Q: What does r2SCAN on r2SCAN+rVV10 geometries give for a surface Ru atom (bonded to 3 H and 9 Ru, and to Si of the adsorbate; 0.1 Å above the adsorbate-free surface's top heavy atom) beside intact adsorbed SiH2(NEt2)2 on Ru(0001), with a full layer of H in fcc hollows (coverage 0.63 per nm²) (remark: at best metastable, as a reacted form is lower)?
A: The initial-state Bader charge of Ru (no core hole) is 0.20 e and the Bader atomic charge q(Ru) in the core-hole final state, hole charge counted is -0.10 e.